Calculated properties

At the r2SCAN-D4//ωB97X-D3(BJ) level, the gas-phase dissociative ionization e⁻ + GeMe3(NEt2) → GeMe3⁺ + NEt2 + 2 e⁻ (remark: not checked against measurements) shows a thermochemical threshold energy at 0 K of 9.23 eV.